DFT results

r²SCAN-D4/SMD//B3LYP-D4 gives aqueous-phase silicon–nitrogen bond scission by F⁻ in silicon oxynitride modeled as the Si(OSiH3)2(OH)-NHSiH3 cluster (microsolvated by 3 extra waters, 1 mol/L etchant, associative route) (remark: this method missed its lab check; in ωB97M-V/SMD it lies below a neighboring minimum, so is no barrier from that side) a Gibbs free energy change at 25 °C on going from the separated reactants to transition state 4 (breaking of the Si-N bond) of 31.2 kJ/mol. PBE0-D3(BJ)//ωB97X-D3(BJ) gives the gas-phase dissociative ionization e⁻ + SiH2ClBr → SiHClBr + H⁺ + 2 e⁻ (remark: not checked against measurements) a thermochemical threshold at 0 K of 17.27 eV. HSE06 hybrid DFT predicts that the boron-vacancy pair (B_{Si}–v_{N}) in β-Si3N4 (charge +1, spin 1/2, on the N site with 3 Si at a mean 1.73 Å, about Cs symmetry, nucleus: N with 3 Si at 1.69 to 1.75 Å, 1.69 Å from the atom with the most spin) (remark: this charge is never the stable one) has an isotropic ¹⁴N hfcc of 21.8 MHz, a ¹⁴N anisotropic hyperfine constant b (A∥ = a + 2b) of 4.15 MHz, a ¹⁴N NQCC of -2.08 MHz, a ηQ of 0.10, a Voronoi spin population of the atom of 0.080 electrons and an atomic s spin population ρs (PAW sphere) of 0.008 electrons. r²SCAN-D4//ωB97X-D3(BJ) gives the gas-phase ion-pair formation e⁻ + MoCpF → MoF⁺ + Cp⁻ + e⁻ (remark: not checked against measurements) a thermochemical threshold at 0 K of 10.32 eV. harmonic transition-state theory on optB88-vdW//rev-vdW-DF2 gives the reaction SiH2Cl2* → SiHCl2* + H* on Si-terminated Mo5Si3(110) (remark: the same calculation in rev-vdW-DF2 missed its lab check on barriers; the barrier may be too low, as DFT didn't follow the whole path; it probably has a faster way to split) a log10(kf/s⁻¹) at 200 °C of 12.4, a log10(kf/s⁻¹) at 300 °C of 12.4, a log10(kf/s⁻¹) at 400 °C of 12.4, a base-10 logarithm of the per-site reverse rate constant in s⁻¹ at 300 °C and unit coverages of 5.5 and a log10 γ at 300 °C, γ = reaction probability per gas-surface collision of 0.0. r²SCAN+rVV10 predicts that H_i (intralayer) in free-standing monolayer 2H-MoTe2 (remark: not checked against measurements) has a binding energy of the free neutral atom to the sheet (positive if bound) of 1.64 eV. PBEsol (partly with r²SCAN force constants) + T-matrix and Boltzmann transport predicts that a substitutional nickel impurity at the carbon site (Ni_{C}) in 4H-SiC (polytype 4H, site C(k), defect charge +2, Ni relaxed off-site (akin to interstitial + adjacent vacancy), scattering by free carriers excluded, direction-averaged) (remark: the same calculation in r2SCAN missed its lab check on dopants that give free carriers; the defect's scattering is probably a little low; from a small supercell, whose images affect the defect strongly) has a critical defect concentration for a 10% drop in κL at 300 K of 1.5e+18 cm^-3 and a critical defect concentration for a 50% drop in κL at 300 K of 2.6e+19 cm^-3. RPBE//rev-vdW-DF2 predicts that the elementary step *NH → *H + *N on Ru(10-11) (remark: not checked against measurements) has a reaction energy relative to isolated adsorbed species, without coadsorbate interactions of -0.01 eV. LAK ΔSCF on r²SCAN geometries predicts that an O atom (neighbours Ga at 1.85 Å (which has 4 O), Zn at 2.06 Å (5 O), In at 2.18 Å (5 O); 1.74 Å from the defect) at an O vacancy (charge +2; the missing O was bonded to 2 In and 2 Zn; nearest metals In at 2.0 Å, Zn at 2.5 Å, In at 2.6 Å, Zn at 3.1 Å and Zn at 3.3 Å) in low-density a-InGaZnO4 model with ρ = 5.53 g·cm⁻³ (remark: not checked against measurements; a learned potential made the glass; includes a lasting rearrangement of the glass; without the cell's charged background, about 0.2 eV higher per unit of positive charge) has an O 1s XPS binding energy shift vs. the mean over O atoms in the defect-free film of 0.03 eV. B3LYP-D4/C-PCM predicts that the third intermediate in the aqueous cleavage of the Si-O bond of SiF3-OSi(NH2)3 (a cluster model of silicon oxynitride) by HF with H3O⁺ (3 further explicit waters, etchant at 1 mol/L, its parts already together, associative path; at this point: adduct) has a Si–O_LG distance (LG: leaving group) of 1.812 Å. HSE06 hybrid DFT predicts that a substitutional gold impurity at the germanium site (Au_{Ge}) in rhombohedral GeTe (chemical potentials referenced to the elemental phases) (remark: not checked against measurements) has a defect formation enthalpy with the Fermi energy at midgap of -0.11 eV, a q minimizing the formation energy E_f(q) at EF = Eg/2 above the VBM of -1 e and a charge-state -1 formation energy (EF at the VB maximum) of 0.26 eV. r2SCAN meta-GGA gives Pca2₁ HfO2 with 6.25% Al on cation sites, compensated by vacancies on 1.56% of O sites (-1% biaxial strain relative to the polar phase's (001) plane, lowest-energy orientation for this phase, one Hf30Al2O63 SQS cell) (remark: not checked against measurements) a shortest lattice parameter of the pseudocubic cell of 4.960 Å, an intermediate pseudocubic lattice parameter of 5.076 Å and a long-axis lattice parameter of the pseudocubic cell of 5.191 Å. a collision-limit estimate on r²SCAN-D4//PBE0-D3(BJ) gives the gas-phase reaction WI6 → WI5 + I (remark: not checked against measurements) an upper bound on log10(k∞/s⁻¹) at 200 °C of 9.4, an upper bound on log10(k∞/s⁻¹) at 300 °C of 10.9 and an upper bound on log10(k∞/s⁻¹) at 400 °C of 12.0. r²SCAN on r²SCAN+rVV10 geometries gives the reaction Si-O + NH3 → Si-NH2 + H-O of one molecule with one Si-O bond in non-crystalline silicon oxycarbide containing 9 atom % C but no H (simulation cell Si42C10O64) (one scissile bond of 1.67 Å selected for a low-lying transition state, with 4 O around the target Si and 2 Si around the leaving O, whose other bond is at 158° to it) (remark: not checked against measurements; the glass is a bond-switching model; other bonds change too) a relative energy ΔE of the reactant complex (free gas + empty glass = 0) of -0.96 eV. ωB97M-V//r²SCAN+rVV10 predicts that the etch step (*O)2SiF2 + HCl(g) + H2O(g) → (*O)SiClF2 + *OH + H2O(g) (HCl breaking the Si-O back bond, with H2O as the proton's relay; once the site has reacted with 1 HF) on hydroxylated (101) surface of α-cristobalite SiO2 with 4.9 single silanol groups nm⁻² (1.63 nm^2 surface supercell) (remark: not checked against measurements; a better way to the gas may need less) has an energy to desorb the gaseous product of 0.59 eV. LAK on r²SCAN geometries gives InAs (F-43m) with Be on 3.7% of the In sites (6.6×10²⁰ cm⁻³) (periodic array of neutral dopants, at the undoped r2SCAN+rVV10 lattice, no spin-orbit coupling) (remark: not checked against measurements) a hole Fermi energy Ev − EF of the undoped host at equal hole density in the rigid-band approximation of 0.196 eV and a DOS at the Fermi level in the rigid-band approximation (undoped host, same hole density) of 5.2e+21 per eV per cm³. B2GP-PLYP-D3(BJ)//ωB97X-D3(BJ) predicts that the removal of one bromine atom from an isolated BeBr2 molecule to leave BeBr (remark: not checked against measurements) has an energy required to break the bond at T = 0 K of 4.72 eV. DLPNO-CCSD(T)/CBS//B3LYP-D4 plus ωB97M-V/SMD solvation gives the aqueous cleavage of the Si-Sn bond of SiH3-SnH3 (a cluster model of SiGeSn) by HF (3 further explicit waters, etchant at 1 mol/L, associative path) (remark: this method missed its lab check) a free energy of the pre-reaction complex with respect to the isolated reactants at 25 °C of 32.9 kJ/mol, a first transition-state Gibbs energy referenced to infinitely separated reactants (silicon–fluorine bond formation and 2 hydrogen transfers, 25 °C) of 76.3 kJ/mol, a free energy of intermediate 1 (adduct) at 25 °C with respect to the separated reactants of 74.4 kJ/mol, a relative free energy of the bond-cleaved second intermediate bearing a new group on its center (25 °C, sum of isolated reactants set to zero) of 71.5 kJ/mol, a Gibbs energy ΔG of transition state 3 (involving 2 hydrogen transfers) at 25 °C referenced to the reactants at infinite separation of 75.3 kJ/mol and a free energy of the product complex with respect to the isolated reactants at 25 °C of -33.0 kJ/mol. DFT-LDA gives t-Hf0.5Zr0.5O2 (P42/nmc) (-2% biaxial strain relative to the polar phase's (001) plane, lowest-energy orientation for this phase, one Hf16Zr16O64 SQS cell) (remark: the same calculation in r2SCAN+rVV10 missed its lab check; functionals disagree widely) a mean static dielectric constant at fixed strain of 44.5, an out-of-plane static dielectric constant at fixed strain, with the fourfold axis along the film normal of 18.8, a lowest principal static κ at fixed strain of 18.8, a middle eigenvalue of the static dielectric tensor at fixed strain of 50.2 and a maximum principal static dielectric constant, strain-clamped of 64.6. CCSD(T) with measured sublimation enthalpies and rev-vdW-DF2's formation energy of the solid predicts that the reaction Ni(dmap)2(g) + 2 SiH4(g) → NiSi2(s) + CH3N(CH3)CH2C(CH3)O(g) + CH3CHCH2(g) + CH3NCH2(g) + 4 H2(g) + H2O(g) (dmap: 1-dimethylamino-2-propoxide) has a reaction enthalpy at 298 K of 0.19 eV. r²SCAN with a full core hole predicts that an O atom (neighbours Ga at 1.89 Å (which has 5 O), In at 2.16 Å (5 O), In at 2.22 Å (6 O), In at 2.25 Å (5 O); 3.89 Å from the defect) at an O vacancy (charge +2; the missing O was bonded to 1 In and 2 Ga; nearest metals Ga at 2.1 Å, In at 2.3 Å, Ga at 2.8 Å, In at 3.4 Å and Ga at 3.4 Å) in indium gallium oxide (amorphous, 3 In per 1 Ga) (spectral broadening 1 eV, measured ZnO peak used as the energy calibration standard) (remark: such values missed their lab check; a learned potential made the glass; includes a lasting rearrangement of the glass) has a photon energy at which the O K-edge absorption cross section first reaches 0.25 Mb of 531.86 eV, a center of mass of the O K-edge XAS spectrum between 528 and 548 eV of 538.54 eV, a X-ray absorption peak energy Ep (O K edge, 1st of 4 peaks) of 534.9 eV, an absorption peak position E_peak at the O K edge (peak 2 of 4) of 537.1 eV, an E_peak (O K-edge absorption, peak 3 of 4) of 538.9 eV and an O K-edge XANES peak energy (peak 4 of 4) of 541.1 eV. r²SCAN-D4/SMD//B3LYP-D4 with no outer waters and a literature proton hydration energy predicts that the aqueous half-reaction [MoOCl2(OH)2(H2O)]⁻ + e⁻ ⇌ [MoCl2(OH)4]²⁻ (remark: the same calculation in ωB97M-V/SMD missed its lab check; the method's mean absolute error on like measurements is 0.26 V) has a standard reduction potential vs. SHE of -1.12 V. HSE06-D3(BJ)//r²SCAN+rVV10 predicts that the reaction Zn* + 2 F* + NH3(g) → Zn vacancy + ZnF(NH2)(g) + HF(g) at a top Zn atom (originally bonded to 4 F and 1 O) on fluorinated wz-ZnO(10-10), 11.9 F nm⁻² (1.34 nm^2 surface supercell) (remark: r2SCAN+rVV10 missed its lab check on which materials etch; the surface is metastable, as it has a lower form) has an energy change of the overall reaction per etched atom of 3.01 eV. r2SCAN meta-GGA gives an isolated 1.13 nm thick (110) slab of CoSi2 (cobalt silicide) [Fm-3m, #225] (6 layers of atoms, upper face decorated with ordered fluorine adatoms (5 nm⁻²), J ∥ [001], T = 300 K) (remark: not checked against measurements) a width-normalised ballistic conductance for a chemical potential shift of -0.2 eV of 4.99 G₀/nm, a width-normalised ballistic conductance for a chemical potential shift of -0.1 eV of 4.64 G₀/nm, a width-normalised ballistic conductance for a chemical potential shift of +0.1 eV of 6.24 G₀/nm and a width-normalised ballistic conductance for a chemical potential shift of +0.2 eV of 5.76 G₀/nm. DFT-LDA predicts that perovskite (SrTiO3)_4 containing 3 substitutional Ba at Sr positions (lowest arrangement found, (110) film at +2% biaxial strain, space group Pm, pseudocubic axes a ≤ b) (remark: not checked against measurements; for one orientation of the dopants) has a unit cell parameter a of 3.944 Å, a b-axis length of 3.944 Å, a c-axis length of 4.003 Å, a Vf.u. of 62.25 Å3, a mean interoctahedral B–X–B bond angle of 172.4 ° and a maximum lattice angle deviation from 90° of 1.7 °. HSE06 ΔSCF on r²SCAN+rVV10 geometries predicts that an O atom (bonded to H and C, and to Ti of the surface) of intact adsorbed MeOH on pristine (101) facet of anatase TiO2 (θ = 0.86 nm⁻²) (remark: not checked against measurements) has a ΔBE(O 1s) vs. O bonded to H and C in MeOH(g) of 0.19 eV. r2SCAN meta-GGA predicts that Sc- and Ta-codoped o-HfO2 (Pca2₁), Sc at 6.25% and Ta at 6.25% of the cation sublattice (zero stress, one Hf28Sc2Ta2O64 special quasirandom structure (SQS)) (remark: not checked against measurements) has a BH of 216 GPa and a G_VRH of 116 GPa. scalar-relativistic CCSD(T) predicts that an isolated pair of neutral Mg and Rh atoms (lowest electronic state found, relative to the separate atoms) (remark: not checked against measurements) has an E_int at R = 1.8 Å of 1.162 eV, an E_int at R = 2 Å of -0.584 eV and an E_int at R = 2.2 Å of -1.172 eV. TASK on r²SCAN+rVV10 geometries gives an MFM capacitor at 0 V (ferroelectric: tetragonal P4mm PbTiO3 (001), both electrodes: Pt (001)) (17 cation planes thick, ending in TiO2, fcc Pt strained to fit the film, abrupt single-domain model, with Nb in place of all the outermost cations at its top interface) (remark: not checked against measurements; such voltages were far off in lab checks, mostly with the wrong sign) a built-in bias Vbi (TE minus BE electron barrier, D = 0) of -0.18 V. PBEsol on rescaled r²SCAN geometries predicts that hydrogen at an interstitial site (H_{i}) in WC (tungsten carbide) [P-6m2, #187] (most favorable position, H surrounded by 3 W and 6 C atoms, with respect to H in gaseous H2) (remark: not checked against measurements) has an E_sol (no ZPE) of 0.56 eV and a solution energy E_sol with r²SCAN ZPE of 0.72 eV. B2GP-PLYP-D3(BJ)//ωB97X-D3(BJ) predicts that the gas-phase dissociative ionization e⁻ + GeH3(NEt2) → GeH2(NEt2)⁺ + H + 2 e⁻ (remark: not checked against measurements) has a thermochemical threshold at 0 K of 9.48 eV. PBEsol on r²SCAN geometries gives an extra Li atom in amorphous Na2Si2O5 (charge +1, Fermi level at mid-gap, mean over cells' lowest sites) (remark: not checked against measurements; a learned potential made the glass) a heat of solution relative to bulk Li of -2.15 eV and a dissolution energy with respect to a free Li atom of -3.83 eV.